DFT results

At the DFT-PBEsol level, Ba3Ca3BiSb2H3 (No. 155) shows a longitudinal sound velocity vl (polycrystalline) of 3.412 km s⁻¹, an aggregate shear-wave velocity VS of 1.850 km s⁻¹ and a ΘD (elastic) of 203.4 K.
According to AM05, VNb (No. 227) (lattice parameters set to TaNb values) has a calculated energy band gap of 0.00 eV.